Computed values

Task: estimate the r²SCAN+rVV10 result for TiO2 (anatase) (coherently strained (101) film, biaxial ε∥ = -2%, C2/m symmetry) (remark: not checked against measurements).
Answer: strain energy relative to the unstrained cell 25.1 meV per formula unit and ½(σ11 + σ22) in the film plane (positive when tensile) -6.0 GPa